ZrW2O7 in C2/c; r²SCAN+rVV10; density 7.90 g/cm³; energy above competing phases 85 meV/atom; cohesive energy 6.92 eV/atom; states at Fermi level 0.27 per eV per atom
PdTe<sub>5</sub> in P2/m; r²SCAN+rVV10; shear modulus 21 GPa; Young's modulus 53 GPa
Be<sub>7</sub>Ni<sub>8</sub>Cr<sub>14</sub>Sn<sub>2</sub>O<sub>40</sub> in P1; r²SCAN; volume 10 Å³ per atom
Fr<sub>5</sub>InTe<sub>4</sub> in C2; r²SCAN+rVV10; bulk modulus 13 GPa
Nb<sub>7</sub>Ge<sub>3</sub> in P6<sub>3</sub>mc; r²SCAN; formation energy -0.3 eV per atom
HfGe<sub>2</sub>N<sub>4</sub> in P2/m; r²SCAN; computed band gap 2.1 eV
BeCN<sub>2</sub> in I-4m2; derived from r²SCAN and from AFQMC on cohesion (with the RPA's size correction); cohesive energy per volume by AFQMC 0.601 eV/Å³
NdFeO3 in Pnma, (100) surface; r²SCAN; surface energy 1.4 J/m²
As2TeSeS in Cc; HSE06; computed band gap 1.1 eV
ordered Hg<sub>0.5</sub>Zn<sub>0.5</sub>As<sub>2</sub> in Pc; r²SCAN+rVV10; bulk modulus 58 GPa
Li<sub>8</sub>MnCr(PO<sub>4</sub>)<sub>2</sub>P<sub>2</sub> in P-4; HSE06 (remark: the magnetic order is undecided); magnetic moment 0.0 μB per atom
Ti<sub>2</sub>Ga<sub>2</sub>N in Cm; r²SCAN; formation energy -1.0 eV per atom
ErFe3N4 in Pnma; r²SCAN (remark: 4f moments left out); magnetic moment 0.0 μB per atom
CuZnAlSe<sub>3</sub> in C222<sub>1</sub>; r²SCAN; magnetic moment 0.0 μB per atom
ZrV<sub>2</sub>O<sub>6</sub> in Pca2<sub>1</sub>; r²SCAN+U; volume 10 Å³ per atom
AuSnO(BO<sub>3</sub>) in Pnma; r²SCAN+rVV10; formation energy -1.5 eV per atom